Formula, Space group, Theory, Orientationally averaged effective hole mass (harmonic average) [m_e]
CsRbLiAlH6, #156, WC, 1.032